formula; symmetry; case; method; remark; result; measured
C40 NbGe2; -; -; DFT (PBE); -; "density 8.011 g/cm³; mean distance to the nearest neighbour 2.691 Å; lattice constant a 5.003 Å; lattice constant c 6.832 Å; mean distance from Nb to its 10 nearest neighbours 2.814 Å"; density = 8.295 g/cm³ (CrSi2 type, X-ray density), a = 4.966 Å (CrSi2 type)
ordered TiAl0.5Ga0.5O3; R3, rhombohedral; -; SevenNet-0 (machine-learned potential); -; volume 10.2 Å³/atom; -
ordered In0.5Ga0.5As0.5Sb0.5 (11-20); R3m, rhombohedral; 8.8 Å thick layer; PET-MAD-S 1.6+D3(BJ) (machine-learned potential); -; surface energy 0.68 J/m2; -
Zr6AlSn; Pm-3, cubic; Ge-on-Al substitution (Ge_Al), 1-in-4 replacement; DFT-LDA; -; density of states within about 0.4 eV of the Fermi level 1.234 states/eV per atom; -
ordered Zr0.5Ti0.5O2 (100); Pmn2_1, orthorhombic; 3.9 Å thick layer; DFT (PBEsol); -; electron affinity 3.40 eV; -
TaVO5; P2_1/m, monoclinic; sheet, 2 layers thick; PBE+D3(BJ); -; electron affinity 6.75 eV; -
RhAl3 (111); Pm-3m, cubic; 17.7 Å thick layer; DFT (PBEsol); -; "mean distance to the nearest neighbour 2.635 Å; distance between the film's outermost nuclei 15.82 Å; shortest distance between two atoms 2.570 Å"; -
InGaPAs; Pmm2; -; DFT (PBEsol); -; bulk modulus 68 GPa; -
ordered ZnSe0.5Te0.5; P3m1, trigonal; neutral missing Te atom (v_Te) (site 1 of 3), 36-atom supercell, referenced to the pure elements; DFT (PBEsol); doubtful: it includes the strain energy of another functional's geometry; formation energy 3.25 eV; -
MoReNi4; C2/m, monoclinic; -; DFT (PBEsol); doubtful: it includes the strain energy of another functional's geometry; formation energy -0.08 eV/atom; -
Mg2ZrO4; I-42d, tetragonal; -; DFT (PBEsol); -; "mean electronic relative permittivity 3.311; long-wavelength refractive index (mean over directions) 1.820; birefringence (extraordinary less ordinary index) -0.039"; -
ordered AlSb0.5As0.5; P-4m2, tetragonal; -; r2SCAN+D3(BJ); -; calculated band gap 1.05 eV; -
InAlO3; P63/mmc; neutral In vacancy, 30-atom cell; PBE+D3(BJ); -; "calculated widest gap near the Fermi level 2.159 eV; calculated gap between filled and empty levels 0.000 eV"; -
NaCl; -; (110) film, about 8 Å thick; DFT (PBE); -; "lattice constant a 4.020 Å; lattice constant b 5.684 Å; mean distance to the nearest neighbour 2.727 Å; height between the outermost atoms 6.082 Å"; -
monoclinic Na2CO3; -; B-on-C substitution (B_C), 25% B substitution; DFT (PBEsol); doubtful: the moment doesn't fit the electron count, so bands are partly filled on this k-mesh; "net spin moment of the cell 0.825 μB; largest spin moment on one atom 0.233 μB"; -
In2AlPAs2 (010); Cm, monoclinic; 6.2 Å thick layer; DFT-LDA; -; calculated band gap 0.40 eV; -